Computed values

Task: estimate the BEEF-vdW result for a (1 0 0) slab of UAs2 (uranium diarsenide) in P4/nmm, no. 129 (thickness t = 9.8 Å).
Answer: calculated band gap 0.0 eV
Measurements on bulk UAs2 (P4/nmm) find a band gap of 0 eV (a metal, no gap).

Q: What does r2SCAN give for a neutral As vacancy (V_As) (site 1 of 3) in GaAl5PAs5 in R3, no. 146 (periodic cell with 24 atoms)?
A: The largest spin moment on one atom is 0.079 μB.

Task: estimate the HISS+SOC result for Sc2AsSb in P4/mmm, no. 123.
Answer: calculated band gap 0.0 eV

Task: estimate the r2SCAN result for a substitutional Sb impurity at the Te site (Sb_Te) in Cs2TeOF4 in Cmcm, no. 63 (1 of 4 replaced).
Answer: net spin moment of the cell 1 μB and largest spin moment on one atom 0.123 μB